DFT results

## amorphous ternary oxide containing indium and zinc in a mole ratio of 2 to 1, O atom (bonded to 1 In and 2 Zn; 1.79 Å from the defect) at interstitial H (charge -1; as a hydroxyl; nearest metals Zn at 2.5 Å, In at 2.6 Å, In at 2.6 Å, Zn at 2.7 Å and In at 2.9 Å)
r2SCAN results
remark: not checked against measurements; a learned potential made the glass; it may ionize in a larger cell; metals trap two of the electrons, and in HSE06 such forms are almost never as stable as charge +1; includes a lasting rearrangement of the glass; without the cell's charged background, about 0.2 eV higher per unit of positive charge; with the core hole its sign may differ
initial-state ΔBE(O 1s) vs. the O mean in the defect-free film: 0.12 eV
defect-induced initial-state shift in the O 1s binding energy of the same atom: 0.40 eV

## Ga₂O₃ in the amorphous phase, O atom (bonded to 3 Ga; 2.48 Å from the defect) at an O vacancy holding one H (charge -1; as H on metal; the missing O was bonded to 3 Ga; nearest metals Ga at 1.9 Å, Ga at 2.0 Å, Ga at 2.2 Å, Ga at 3.0 Å and Ga at 3.2 Å)
r2SCAN results
remark: not checked against measurements; a learned potential made the glass; metals trap two of the electrons; without the cell's charged background, about 0.2 eV higher per unit of positive charge; with the core hole its sign may differ
initial-state ΔBE(O 1s) vs. the O mean in the defect-free film: -0.44 eV
defect-induced initial-state shift in the O 1s binding energy of the same atom: 0.27 eV

## amorphous In-Ga oxide (In:Ga = 1:5), O atom (bonded to 4 Ga; 2.95 Å from the defect) at interstitial H (charge -1; as H on metal; nearest metals Ga at 1.6 Å, Ga at 1.7 Å, Ga at 2.7 Å, Ga at 3.1 Å and Ga at 3.1 Å)
r2SCAN results
remark: not checked against measurements; a learned potential made the glass; usually not the lowest form at this charge; without the cell's charged background, about 0.2 eV higher per unit of positive charge; with the core hole its sign may differ
initial-state ΔBE(O 1s) vs. the O mean in the defect-free film: -0.24 eV
defect-induced initial-state shift in the O 1s binding energy of the same atom: -0.21 eV

## amorphous oxide with a metal composition of In:Ga:Zn = 1:3:6, O atom (bonded to 1 Ga and 3 Zn; 3.80 Å from the defect) at an O vacancy (charge +2; the missing O was bonded to 1 Ga and 3 Zn; nearest metals Ga at 2.0 Å, Zn at 2.1 Å, Zn at 2.7 Å, Zn at 2.8 Å and Ga at 3.4 Å)
r2SCAN results
remark: not checked against measurements; a learned potential made the glass; without the cell's charged background, about 0.2 eV higher per unit of positive charge; with the core hole its sign may differ
initial-state ΔBE(O 1s) vs. the O mean in the defect-free film: 0.13 eV
defect-induced initial-state shift in the O 1s binding energy of the same atom: 0.06 eV

## amorphous oxide with a metal composition of In:Ga:Zn = 3:1:2, O atom (of a hydroxyl; neighbours In at 2.08 Å (which has 6 O), In at 2.13 Å (6 O), Zn at 2.15 Å (5 O); H at 1.005 Å; 1.01 Å from the defect) at interstitial H (charge +1; as a hydroxyl; nearest metals In at 2.5 Å, Ga at 2.5 Å, In at 2.6 Å, In at 2.7 Å and Zn at 2.8 Å)
r2SCAN results
remark: not checked against measurements; a learned potential made the glass; without the cell's charged background, about 0.2 eV higher per unit of positive charge; with the core hole its sign may differ
initial-state ΔBE(O 1s) vs. the O mean in the defect-free film: 0.54 eV
defect-induced initial-state shift in the O 1s binding energy of the same atom: 0.99 eV

## amorphous ternary oxide containing indium and zinc in a mole ratio of 1 to 3, O atom (bonded to 2 In and 2 Zn; 3.25 Å from the defect) at interstitial H (charge -1; as H on metal; nearest metals Zn at 1.6 Å, Zn at 1.7 Å, In at 3.0 Å, Zn at 3.0 Å and In at 3.1 Å)
r2SCAN results
remark: not checked against measurements; a learned potential made the glass; the structure isn't a minimum in HSE06; usually not the lowest form at this charge; without the cell's charged background, about 0.2 eV higher per unit of positive charge; with the core hole its sign may differ
initial-state ΔBE(O 1s) vs. the O mean in the defect-free film: -0.20 eV
defect-induced initial-state shift in the O 1s binding energy of the same atom: -0.05 eV

## amorphous oxide with a metal composition of In:Ga:Zn = 2:1:3, O atom (bonded to 2 In and 1 Zn; 2.95 Å from the defect) at an O vacancy (charge +2; the missing O was bonded to 2 In and 1 Zn; nearest metals Zn at 2.3 Å, In at 2.3 Å, In at 2.8 Å, In at 3.1 Å and In at 3.2 Å)
r2SCAN results
remark: not checked against measurements; a learned potential made the glass; without the cell's charged background, about 0.2 eV higher per unit of positive charge; with the core hole its sign may differ
initial-state ΔBE(O 1s) vs. the O mean in the defect-free film: -0.15 eV
defect-induced initial-state shift in the O 1s binding energy of the same atom: 0.02 eV

## amorphous oxide with a metal composition of In:Ga:Zn = 1:1:4, O atom (bonded to 1 In and 2 Zn; 3.03 Å from the defect) at an O vacancy holding one H (charge -1; as H on metal; the missing O was bonded to 1 In, 1 Ga and 2 Zn; nearest metals Ga at 1.9 Å, Zn at 2.1 Å, In at 2.4 Å, Zn at 2.6 Å and In at 3.3 Å)
r2SCAN results
remark: not checked against measurements; a learned potential made the glass; it may ionize in a larger cell; metals trap two of the electrons, and in HSE06 such forms are almost never as stable as charge +1; without the cell's charged background, about 0.2 eV higher per unit of positive charge; with the core hole its sign may differ
initial-state ΔBE(O 1s) vs. the O mean in the defect-free film: -0.12 eV
defect-induced initial-state shift in the O 1s binding energy of the same atom: 0.01 eV

## amorphous oxide with a metal composition of In:Ga:Zn = 2:1:1, O atom (bonded to 2 Ga and 1 Zn; to 2 Ga and 2 Zn without the defect; 3.10 Å from the defect) at interstitial H (charge -1; as H on metal; nearest metals In at 1.8 Å, Ga at 1.9 Å, Ga at 2.7 Å, Ga at 3.2 Å and In at 3.2 Å)
r2SCAN results
remark: not checked against measurements; a learned potential made the glass; the structure isn't a minimum in HSE06; usually not the lowest form at this charge; includes a lasting rearrangement of the glass; without the cell's charged background, about 0.2 eV higher per unit of positive charge; with the core hole its sign may differ
initial-state ΔBE(O 1s) vs. the O mean in the defect-free film: 0.13 eV
defect-induced initial-state shift in the O 1s binding energy of the same atom: -0.19 eV

## amorphous ternary oxide containing gallium and zinc in a mole ratio of 2 to 1, O atom (bonded to 2 Ga and 1 Zn; 3.38 Å from the defect) at interstitial H (charge -1; as a hydroxyl; nearest metals Zn at 2.3 Å, Ga at 2.4 Å, Ga at 2.5 Å, Ga at 2.7 Å and Ga at 2.8 Å)
r2SCAN results
remark: not checked against measurements; a learned potential made the glass; metals trap two of the electrons; includes a lasting rearrangement of the glass; without the cell's charged background, about 0.2 eV higher per unit of positive charge; with the core hole its sign may differ
initial-state ΔBE(O 1s) vs. the O mean in the defect-free film: 0.18 eV
defect-induced initial-state shift in the O 1s binding energy of the same atom: 0.28 eV

## amorphous oxide with a metal composition of In:Ga:Zn = 10:1:1, O atom (bonded to 3 In and 1 Ga; 3.59 Å from the defect) at an O vacancy (charge +2; the missing O was bonded to 4 In; nearest metals In at 2.1 Å, In at 2.2 Å, In at 2.5 Å, In at 2.7 Å and In at 3.0 Å)
r2SCAN results
remark: not checked against measurements; a learned potential made the glass; includes a lasting rearrangement of the glass; without the cell's charged background, about 0.2 eV higher per unit of positive charge; with the core hole its sign may differ
initial-state ΔBE(O 1s) vs. the O mean in the defect-free film: 0.01 eV
defect-induced initial-state shift in the O 1s binding energy of the same atom: -0.25 eV

## amorphous Ga-Zn oxide (Ga:Zn = 1:1), O atom (bonded to 1 Ga and 2 Zn; 3.78 Å from the defect) at an O vacancy (charge 0; the missing O was bonded to 2 Ga and 1 Zn; nearest metals Zn at 1.5 Å, Ga at 1.6 Å, Ga at 2.5 Å, Zn at 3.0 Å and Ga at 3.3 Å)
r2SCAN results
remark: not checked against measurements; a learned potential made the glass; with the core hole its sign may differ
initial-state ΔBE(O 1s) vs. the O mean in the defect-free film: -0.54 eV
defect-induced initial-state shift in the O 1s binding energy of the same atom: -0.14 eV

## amorphous oxide with a metal composition of In:Ga:Zn = 1:4:1, O atom (bonded to 2 Ga and 1 Zn; 3.57 Å from the defect) at interstitial H (charge -1; as a hydroxyl; nearest metals In at 2.4 Å, Ga at 2.5 Å, Ga at 2.7 Å, In at 2.8 Å and In at 2.8 Å)
r2SCAN results
remark: not checked against measurements; a learned potential made the glass; metals trap two of the electrons, and in HSE06 such forms are almost never as stable as charge +1; includes a lasting rearrangement of the glass; without the cell's charged background, about 0.2 eV higher per unit of positive charge; with the core hole its sign may differ
initial-state ΔBE(O 1s) vs. the O mean in the defect-free film: -0.21 eV
defect-induced initial-state shift in the O 1s binding energy of the same atom: 0.39 eV

## amorphous ternary oxide containing indium and zinc in a mole ratio of 1 to 2, O atom (bonded to 2 In and 2 Zn; 3.35 Å from the defect) at interstitial H (charge +1; as a hydroxyl; nearest metals Zn at 2.3 Å, Zn at 2.4 Å, Zn at 2.6 Å, Zn at 2.6 Å and Zn at 2.6 Å)
r2SCAN results
remark: not checked against measurements; a learned potential made the glass; without the cell's charged background, about 0.2 eV higher per unit of positive charge; with the core hole its sign may differ
initial-state ΔBE(O 1s) vs. the O mean in the defect-free film: 0.41 eV
defect-induced initial-state shift in the O 1s binding energy of the same atom: 0.12 eV

## amorphous ternary oxide containing gallium and zinc in a mole ratio of 1 to 2, O atom (bonded to 4 Zn; 3.11 Å from the defect) at interstitial H (charge -1; as a hydroxyl; nearest metals Zn at 2.2 Å, Zn at 2.4 Å, Zn at 2.5 Å, Zn at 2.6 Å and Zn at 2.7 Å)
r2SCAN results
remark: not checked against measurements; a learned potential made the glass; metals trap two of the electrons, and in HSE06 such forms are almost never as stable as charge +1; includes a lasting rearrangement of the glass; without the cell's charged background, about 0.2 eV higher per unit of positive charge; with the core hole its sign may differ
initial-state ΔBE(O 1s) vs. the O mean in the defect-free film: 0.19 eV
defect-induced initial-state shift in the O 1s binding energy of the same atom: 0.16 eV

## amorphous Ga-Zn oxide (Ga:Zn = 1:5), O atom (bonded to 2 Ga and 1 Zn; 3.95 Å from the defect) at interstitial H (charge +1; as a hydroxyl; nearest metals Zn at 2.3 Å, Zn at 2.3 Å, Zn at 2.4 Å, Zn at 2.6 Å and Zn at 2.9 Å)
r2SCAN results
remark: not checked against measurements; a learned potential made the glass; without the cell's charged background, about 0.2 eV higher per unit of positive charge; with the core hole its sign may differ
initial-state ΔBE(O 1s) vs. the O mean in the defect-free film: 0.24 eV
defect-induced initial-state shift in the O 1s binding energy of the same atom: -0.05 eV

## amorphous ternary oxide containing indium and zinc in a mole ratio of 1 to 5, O atom (bonded to 2 In and 2 Zn; 3.25 Å from the defect) at an O vacancy (charge 0; the missing O was bonded to 1 In and 3 Zn; nearest metals Zn at 1.7 Å, Zn at 1.7 Å, Zn at 1.7 Å, In at 2.5 Å and In at 3.4 Å)
r2SCAN results
remark: not checked against measurements; a learned potential made the glass; with the core hole its sign may differ
initial-state ΔBE(O 1s) vs. the O mean in the defect-free film: 0.22 eV
defect-induced initial-state shift in the O 1s binding energy of the same atom: -0.03 eV

## amorphous ternary oxide containing indium and gallium in a mole ratio of 3 to 1, O atom (bonded to 4 In; 3.57 Å from the defect) at interstitial H (charge -1; as H on metal; nearest metals In at 1.8 Å, Ga at 2.1 Å, In at 2.7 Å, In at 2.9 Å and In at 3.3 Å)
r2SCAN results
remark: not checked against measurements; a learned potential made the glass; usually not the lowest form at this charge; without the cell's charged background, about 0.2 eV higher per unit of positive charge; with the core hole its sign may differ
initial-state ΔBE(O 1s) vs. the O mean in the defect-free film: 0.31 eV
defect-induced initial-state shift in the O 1s binding energy of the same atom: 0.04 eV

## amorphous oxide with a metal composition of In:Ga:Zn = 3:2:1, O atom (bonded to 2 In and 1 Ga; 3.05 Å from the defect) at an O vacancy (charge +2; the missing O was bonded to 1 In and 2 Ga; nearest metals In at 2.3 Å, Ga at 2.3 Å, Ga at 2.4 Å, In at 2.9 Å and In at 3.4 Å)
r2SCAN results
remark: not checked against measurements; a learned potential made the glass; includes a lasting rearrangement of the glass; without the cell's charged background, about 0.2 eV higher per unit of positive charge; with the core hole its sign may differ
initial-state ΔBE(O 1s) vs. the O mean in the defect-free film: 0.28 eV
defect-induced initial-state shift in the O 1s binding energy of the same atom: 0.16 eV

## amorphous oxide with a metal composition of In:Ga:Zn = 1:2:1, O atom (bonded to 3 Ga; 3.02 Å from the defect) at an O vacancy (charge +2; the missing O was bonded to 1 In and 2 Ga; nearest metals Ga at 2.1 Å, Ga at 2.3 Å, In at 3.2 Å, In at 3.4 Å and Ga at 3.5 Å)
r2SCAN results
remark: not checked against measurements; a learned potential made the glass; the structure isn't a minimum in HSE06; includes a lasting rearrangement of the glass; without the cell's charged background, about 0.2 eV higher per unit of positive charge; with the core hole its sign may differ
initial-state ΔBE(O 1s) vs. the O mean in the defect-free film: 0.39 eV
defect-induced initial-state shift in the O 1s binding energy of the same atom: 0.43 eV

## amorphous ternary oxide containing indium and zinc in a mole ratio of 1 to 1, O atom (bonded to 2 In and 2 Zn; 3.08 Å from the defect) at an O vacancy (charge 0; the missing O was bonded to 1 In and 3 Zn; nearest metals In at 1.9 Å, Zn at 2.0 Å, Zn at 2.3 Å, Zn at 2.4 Å and In at 2.9 Å)
r2SCAN results
remark: not checked against measurements; a learned potential made the glass; it may ionize in a larger cell; with the core hole its sign may differ
initial-state ΔBE(O 1s) vs. the O mean in the defect-free film: 0.32 eV
defect-induced initial-state shift in the O 1s binding energy of the same atom: 0.31 eV

## low-density amorphous InGaZnO₄ (5.53 g/cm³), O atom (bonded to 1 In, 1 Ga and 1 Zn; to 2 In, 1 Ga and 1 Zn without the defect; 3.57 Å from the defect) at an O vacancy with one H 2.7 Å away (charge -1; as H on metal; the missing O was bonded to 1 Ga and 2 Zn; the metals nearest to the vacant site are Ga at 1.4 Å, Zn at 1.8 Å, Ga at 2.9 Å, Zn at 3.4 Å and Ga at 3.7 Å)
r2SCAN results
remark: not checked against measurements; a learned potential made the glass; metals trap two of the electrons, and in HSE06 such forms are almost never as stable as charge +1; without the cell's charged background, about 0.2 eV higher per unit of positive charge; with the core hole its sign may differ
initial-state ΔBE(O 1s) vs. the O mean in the defect-free film: 0.35 eV
defect-induced initial-state shift in the O 1s binding energy of the same atom: 0.07 eV

## amorphous In-Ga-Zn oxide (In:Ga:Zn = 2:3:1), O atom (bonded to 3 In and 1 Zn; 3.37 Å from the defect) at an O vacancy holding two H (charge 0; as two H on metals; the missing O was bonded to 1 In and 2 Ga; nearest metals In at 1.9 Å, Ga at 2.0 Å, Ga at 2.5 Å, Ga at 3.2 Å and Ga at 3.6 Å)
r2SCAN results
remark: not checked against measurements; a learned potential made the glass; includes a lasting rearrangement of the glass; with the core hole its sign may differ
initial-state ΔBE(O 1s) vs. the O mean in the defect-free film: 0.01 eV
defect-induced initial-state shift in the O 1s binding energy of the same atom: -0.06 eV

## amorphous In-Zn oxide (In:Zn = 5:1), O atom (bonded to 2 In and 2 Zn; 3.09 Å from the defect) at an O vacancy holding two H (charge +2; as one H on metal and a hydroxyl; the missing O was bonded to 2 In and 1 Zn; nearest metals Zn at 1.8 Å, In at 2.2 Å, In at 2.5 Å, In at 3.4 Å and In at 3.4 Å)
r2SCAN results
remark: not checked against measurements; a learned potential made the glass; without the cell's charged background, about 0.2 eV higher per unit of positive charge; with the core hole its sign may differ
initial-state ΔBE(O 1s) vs. the O mean in the defect-free film: 0.23 eV
defect-induced initial-state shift in the O 1s binding energy of the same atom: 0.11 eV

## amorphous oxide with a metal composition of In:Ga:Zn = 4:1:1, O atom (bonded to 4 In; 3.80 Å from the defect) at interstitial H (charge +1; as a hydroxyl; nearest metals In at 2.7 Å, Zn at 2.7 Å, Zn at 2.8 Å, In at 2.8 Å and In at 2.9 Å)
r2SCAN results
remark: not checked against measurements; a learned potential made the glass; without the cell's charged background, about 0.2 eV higher per unit of positive charge; with the core hole its sign may differ
initial-state ΔBE(O 1s) vs. the O mean in the defect-free film: 0.48 eV
defect-induced initial-state shift in the O 1s binding energy of the same atom: 0.03 eV

## amorphous ternary oxide containing gallium and zinc in a mole ratio of 5 to 1, O atom (bonded to 3 Ga; 2.95 Å from the defect) at interstitial H (charge -1; as H on metal; nearest metals Ga at 1.5 Å, Zn at 2.2 Å, Ga at 2.7 Å, Ga at 3.0 Å and Ga at 3.3 Å)
r2SCAN results
remark: not checked against measurements; a learned potential made the glass; usually not the lowest form at this charge; includes a lasting rearrangement of the glass; without the cell's charged background, about 0.2 eV higher per unit of positive charge; with the core hole its sign may differ
initial-state ΔBE(O 1s) vs. the O mean in the defect-free film: -0.28 eV
defect-induced initial-state shift in the O 1s binding energy of the same atom: -0.07 eV

## amorphous ternary oxide containing indium and gallium in a mole ratio of 1 to 2, O atom (bonded to 1 In and 2 Ga; 2.67 Å from the defect) at an O vacancy holding two H (charge +2; as one H on metal and a hydroxyl; the missing O was bonded to 2 In and 1 Ga; nearest metals Ga at 1.9 Å, In at 2.3 Å, In at 2.4 Å, In at 3.4 Å and Ga at 3.5 Å)
r2SCAN results
remark: not checked against measurements; a learned potential made the glass; includes a lasting rearrangement of the glass; without the cell's charged background, about 0.2 eV higher per unit of positive charge; with the core hole its sign may differ
initial-state ΔBE(O 1s) vs. the O mean in the defect-free film: 0.28 eV
defect-induced initial-state shift in the O 1s binding energy of the same atom: -0.06 eV

## amorphous ternary oxide containing indium and gallium in a mole ratio of 1 to 1, O atom (bonded to 2 In and 1 Ga; 3.37 Å from the defect) at interstitial H (charge +1; as a hydroxyl; nearest metals Ga at 2.4 Å, Ga at 2.4 Å, In at 2.8 Å, In at 2.9 Å and Ga at 3.0 Å)
r2SCAN results
remark: not checked against measurements; a learned potential made the glass; includes a lasting rearrangement of the glass; without the cell's charged background, about 0.2 eV higher per unit of positive charge; with the core hole its sign may differ
initial-state ΔBE(O 1s) vs. the O mean in the defect-free film: -0.18 eV
defect-induced initial-state shift in the O 1s binding energy of the same atom: 0.18 eV

## amorphous oxide with a metal composition of In:Ga:Zn = 5:1:6, O atom (bonded to 1 In, 1 Ga and 1 Zn; 2.56 Å from the defect) at interstitial H (charge -1; as a hydroxyl; nearest metals Zn at 2.4 Å, Zn at 2.4 Å, In at 2.6 Å, In at 2.7 Å and Ga at 3.1 Å)
r2SCAN results
remark: not checked against measurements; a learned potential made the glass; it may ionize in a larger cell; metals trap two of the electrons, and in HSE06 such forms are almost never as stable as charge +1; without the cell's charged background, about 0.2 eV higher per unit of positive charge; with the core hole its sign may differ
initial-state ΔBE(O 1s) vs. the O mean in the defect-free film: -0.16 eV
defect-induced initial-state shift in the O 1s binding energy of the same atom: 0.13 eV

## amorphous oxide with a metal composition of In:Ga:Zn = 1:1:2, O atom (of a hydroxyl; neighbours Zn at 1.99 Å (which has 4 O), Zn at 2.14 Å (5 O), In at 2.26 Å (5 O); H at 0.989 Å; 0.99 Å from the defect) at interstitial H (charge -1; as a hydroxyl; nearest metals Zn at 2.5 Å, Zn at 2.6 Å, Zn at 2.6 Å, Zn at 2.6 Å and In at 2.7 Å)
r2SCAN results
remark: not checked against measurements; a learned potential made the glass; it may ionize in a larger cell; metals trap two of the electrons, and in HSE06 such forms are almost never as stable as charge +1; includes a lasting rearrangement of the glass; without the cell's charged background, about 0.2 eV higher per unit of positive charge; with the core hole its sign may differ
initial-state ΔBE(O 1s) vs. the O mean in the defect-free film: 0.02 eV
defect-induced initial-state shift in the O 1s binding energy of the same atom: 0.49 eV

## amorphous In-Ga-Zn oxide (In:Ga:Zn = 2:1:2), O atom (bonded to 1 In, 1 Ga and 2 Zn; 3.87 Å from the defect) at an O vacancy holding one H (charge -1; as H on metal; the missing O was bonded to 1 In, 1 Ga and 1 Zn; nearest metals Ga at 1.8 Å, Zn at 1.9 Å, Zn at 2.5 Å, In at 2.7 Å and Ga at 3.6 Å)
r2SCAN results
remark: not checked against measurements; a learned potential made the glass; it may ionize in a larger cell; metals trap two of the electrons, and in HSE06 such forms are almost never as stable as charge +1; without the cell's charged background, about 0.2 eV higher per unit of positive charge; with the core hole its sign may differ
initial-state ΔBE(O 1s) vs. the O mean in the defect-free film: 0.70 eV
defect-induced initial-state shift in the O 1s binding energy of the same atom: -0.20 eV

## amorphous oxide with a metal composition of In:Ga:Zn = 1:3:2, O atom (bonded to 2 Ga and 2 Zn; 3.24 Å from the defect) at an O vacancy (charge +2; the missing O was bonded to 1 In, 1 Ga and 2 Zn; nearest metals Ga at 1.9 Å, Zn at 2.3 Å, Zn at 2.3 Å, In at 2.8 Å and Zn at 3.4 Å)
r2SCAN results
remark: not checked against measurements; a learned potential made the glass; without the cell's charged background, about 0.2 eV higher per unit of positive charge; with the core hole its sign may differ
initial-state ΔBE(O 1s) vs. the O mean in the defect-free film: 0.67 eV
defect-induced initial-state shift in the O 1s binding energy of the same atom: -0.27 eV